First-principles data

Gd3CuO6 in P-1, temperature: 300; r2SCAN+U (remark: without scattering by spins); r2SCAN+U Boltzmann-transport lattice thermal conductivity κ_l along the highest-κ direction at room temperature 3.68 W/m-K; average lattice thermal conductivity of the isotopically pure crystal at room temperature (BTE, r2SCAN+U) 3.37 W/m-K; a-axis lattice thermal conductivity κ_lat at room temperature (r2SCAN+U, phonon BTE) 3.59 W/m-K; lattice thermal conductivity along the b axis at room temperature (BTE, r2SCAN+U) 3.56 W/m-K; lattice thermal conductivity along the c axis at room temperature (BTE, r2SCAN+U) 2.99 W/m-K
Ga₂VO₄ in P4₁22, temperature: 300, grain: 50; r2SCAN+U (remark: without scattering by spins); r2SCAN+U Boltzmann-transport lattice thermal conductivity κ_l along the highest-κ direction at room temperature 27.20 W/m-K; average lattice thermal conductivity of the isotopically pure crystal at room temperature (BTE, r2SCAN+U) 27.00 W/m-K; a-axis lattice thermal conductivity κ_lat at room temperature (r2SCAN+U, phonon BTE) 26.57 W/m-K; lattice thermal conductivity along the b axis at room temperature (BTE, r2SCAN+U) 26.57 W/m-K; lattice thermal conductivity along the c axis at room temperature (BTE, r2SCAN+U) 27.20 W/m-K
AlCrW2O8 in Cm, temperature: 300; r2SCAN+U (remark: without scattering by spins); r2SCAN+U Boltzmann-transport lattice thermal conductivity κ_l along the highest-κ direction at room temperature 23.53 W/m-K; average lattice thermal conductivity of the isotopically pure crystal at room temperature (BTE, r2SCAN+U) 18.19 W/m-K; a-axis lattice thermal conductivity κ_lat at room temperature (r2SCAN+U, phonon BTE) 19.62 W/m-K; lattice thermal conductivity along the b axis at room temperature (BTE, r2SCAN+U) 15.67 W/m-K; lattice thermal conductivity along the c axis at room temperature (BTE, r2SCAN+U) 18.56 W/m-K
FeSbO4 in I41md, temperature: 300; r2SCAN+U (remark: without scattering by spins); r2SCAN+U Boltzmann-transport lattice thermal conductivity κ_l along the highest-κ direction at room temperature 24.21 W/m-K; average lattice thermal conductivity of the isotopically pure crystal at room temperature (BTE, r2SCAN+U) 22.47 W/m-K; a-axis lattice thermal conductivity κ_lat at room temperature (r2SCAN+U, phonon BTE) 21.42 W/m-K; lattice thermal conductivity along the b axis at room temperature (BTE, r2SCAN+U) 21.42 W/m-K; lattice thermal conductivity along the c axis at room temperature (BTE, r2SCAN+U) 24.21 W/m-K